Ba4Y2Fe2O11 (Pmc21), species: O2, start: crystal by r2SCAN+U (remark: the crystal is unstable) -> energy to give off O2 0.02 eV per molecule